DFT results

According to DFT-HSE06, Ar_i in tellurantimony (antimony tritelluride) has a distance from the Ar atom to its nearest neighbour, Te (charge 0) of 3.16 Å.